Computed values

Q: What does HSE06 give for CuAu-ordered AlInAs2?
A: The energy of formation is -0.5 eV/atom.

Task: estimate the r²SCAN+U result for Rh2Ni17O20 in P1.
Answer: energy of formation -1.2 eV/atom